Calculated properties

We ran PBEsol on rescaled r2SCAN geometries on a free-standing 1.91 nm thick (001) film of RhSi in Pnma (24 atomic layers, both faces Si-terminated and cut 0.93 Å above the next Rh layer, 300 K, current along [010]) (remark: not checked against measurements) and found that its ballistic conductance per width is 9.89 G₀/nm, its ballistic conductance per cross-sectional area is 0.402 ×10¹⁵ S/m², its ratio to the bulk's ballistic conductance per area is 1.05 and its ratio to the bulk's conductivity (at the same constant relaxation time) is 0.959.

When a freestanding 2.86 nm (001) film of tetragonal Ru2Al3 intermetallic in I4/mmm, #139 (20-atomic-layer slab, both surfaces Al-terminated, unrelaxed spacing of 1.26 Å to the subsurface Ru layer, T = 300 K, transport along [010]) is calculated with PBEsol + non-self-consistent spin-orbit coupling on rescaled r2SCAN geometries (remark: not checked against measurements), the ballistic conductance per width (Fermi level shifted by -0.2 eV) is 21.7 G₀/nm, the ballistic conductance per width (Fermi level shifted by -0.1 eV) is 19.5 G₀/nm, the ballistic conductance per width (Fermi level shifted by +0.1 eV) is 16.9 G₀/nm and the ballistic conductance per width (Fermi level shifted by +0.2 eV) is 15.9 G₀/nm.

When a free-standing 2.97 nm thick (111) film of TaC in Fm-3m (23 atomic layers, both faces Ta-terminated, 300 K, current along [10-1]) is calculated with PBEsol + non-self-consistent spin-orbit coupling on rescaled r2SCAN geometries (remark: not checked against measurements), the ballistic conductance per width (Fermi level shifted by -0.2 eV) is 22.8 G₀/nm, the ballistic conductance per width (Fermi level shifted by -0.1 eV) is 22.6 G₀/nm, the ballistic conductance per width (Fermi level shifted by +0.1 eV) is 20.8 G₀/nm and the ballistic conductance per width (Fermi level shifted by +0.2 eV) is 23.9 G₀/nm.

When a freestanding 0.78 nm (110) film of cubic tantalum nitride TaN in Fm-3m, #225 (5-atomic-layer film with current flowing along [001] at 300 K) is calculated with r²SCAN (remark: not checked against measurements; magnetic here, unlike the bulk, perhaps spuriously), the ballistic conductance per width (Fermi level shifted by -0.2 eV) is 9.38 G₀/nm, the ballistic conductance per width (Fermi level shifted by -0.1 eV) is 9.12 G₀/nm, the ballistic conductance per width (Fermi level shifted by +0.1 eV) is 8.34 G₀/nm and the ballistic conductance per width (Fermi level shifted by +0.2 eV) is 7.53 G₀/nm.

When a freestanding 1.43 nm (11-20) film of trigonal Cu2Al3 intermetallic in P-3m1, #164 (7-atomic-layer film with current flowing along [0001] at 300 K) is calculated with PBEsol on rescaled r2SCAN geometries (remark: not checked against measurements), the ballistic conductance per width is 9.03 G₀/nm, the ballistic conductance per cross-sectional area is 0.488 ×10¹⁵ S/m², the ratio to the bulk's ballistic conductance per area is 0.852 and the ratio to the bulk's conductivity (at the same constant relaxation time) is 0.718.

When a freestanding 0.67 nm (100) film of tetragonal niobium phosphide NbP in I4_1md, #109 (4 atomic layers thick, top surface covered by an ordered fluorine overlayer at 2.6 atoms nm⁻², T = 300 K, current ∥ [001]) is calculated with RPBE on rescaled r2SCAN geometries (remark: not checked against measurements), the ballistic conductance per width is 2.15 G₀/nm, the ballistic conductance per cross-sectional area is 0.248 ×10¹⁵ S/m², the ratio to the bulk's ballistic conductance per area is 9.41, the ratio to the bulk's conductivity (at the same constant relaxation time) is 7.88 and the ratio to the clean film's ballistic conductance (along the same crystal direction) is 0.905.

When a freestanding 2.96 nm (111) film of cubic Ta in Im-3m, #229 (31-atomic-layer film with current flowing along [1-21] at 300 K) is calculated with r²SCAN (remark: not checked against measurements; magnetic here, unlike the bulk, perhaps spuriously; functionals differ widely on its moments), the ballistic conductance per width (Fermi level shifted by -0.2 eV) is 33.9 G₀/nm, the ballistic conductance per width (Fermi level shifted by -0.1 eV) is 30.3 G₀/nm, the ballistic conductance per width (Fermi level shifted by +0.1 eV) is 27.8 G₀/nm and the ballistic conductance per width (Fermi level shifted by +0.2 eV) is 25.1 G₀/nm.

We ran RPBE on rescaled PBEsol geometries on a freestanding 1.84 nm (11-20) film of hexagonal Co in P6_3/mmc, #194 (15-atomic-layer film with current flowing along [0001] at 300 K) (remark: not checked against measurements; a lower magnetic state may have been missed) and found that its ballistic conductance per width is 25.2 G₀/nm, its ballistic conductance per cross-sectional area is 1.04 ×10¹⁵ S/m², its ratio to the bulk's ballistic conductance per area is 0.775, its ratio to the bulk's conductivity (at the same constant relaxation time) is 0.786 and its share of the ballistic conductance in the majority spin channel is 40 %.

When a freestanding 1.07 nm (001) film of orthorhombic titanium silicide TiSi2 in Fddd, #70 (a shortest and c longest, 5 atomic planes, 5.1 ordered Cl adatoms per nm² on the top side, I ∥ [100] at 300 K) is calculated with RPBE on rescaled r2SCAN geometries (remark: not checked against measurements), the ballistic conductance per width (Fermi level shifted by -0.2 eV) is 6.82 G₀/nm, the ballistic conductance per width (Fermi level shifted by -0.1 eV) is 6.16 G₀/nm, the ballistic conductance per width (Fermi level shifted by +0.1 eV) is 5.84 G₀/nm and the ballistic conductance per width (Fermi level shifted by +0.2 eV) is 6.91 G₀/nm.

When a freestanding 1.32 nm (0001) film of hexagonal niobium silicide NbSi2 in P6_222, #180 (6-atomic-layer film with current flowing along [11-20] at 300 K) is calculated with r²SCAN (remark: not checked against measurements), the ballistic conductance per width (Fermi level shifted by -0.2 eV) is 8.32 G₀/nm, the ballistic conductance per width (Fermi level shifted by -0.1 eV) is 8.70 G₀/nm, the ballistic conductance per width (Fermi level shifted by +0.1 eV) is 7.57 G₀/nm and the ballistic conductance per width (Fermi level shifted by +0.2 eV) is 7.58 G₀/nm.

We ran r²SCAN on a freestanding 0.8 nm (10-10) film of trigonal Pd2Al3 intermetallic in P-3m1, #164 (conduction along [0001] at 300 K, 7 layers of atoms, each face ending in aluminum) (remark: not checked against measurements) and found that its ballistic conductance per width is 3.09 G₀/nm, its ballistic conductance per cross-sectional area is 0.297 ×10¹⁵ S/m², its ratio to the bulk's ballistic conductance per area is 0.684 and its ratio to the bulk's conductivity (at the same constant relaxation time) is 0.531.

When a free-standing 1.73 nm thick (111) film of AuAl2 in Fm-3m (15 atomic layers, both faces Al-terminated and cut 0.87 Å above the next Au layer, 300 K, current along [1-21]) is calculated with PBEsol on rescaled r2SCAN geometries (remark: not checked against measurements), the ballistic conductance per width is 14.1 G₀/nm, the ballistic conductance per cross-sectional area is 0.629 ×10¹⁵ S/m², the ratio to the bulk's ballistic conductance per area is 0.843 and the ratio to the bulk's conductivity (at the same constant relaxation time) is 0.694.